First-principles data

r2SCAN-D4//ωB97X-D3(BJ) gives the gas-phase electron-impact dissociative ionization SiBr4 + e⁻ → Br⁺ + SiBr3 + 2e⁻ (remark: not checked against measurements) a thermochemical threshold at 0 K of 15.46 eV.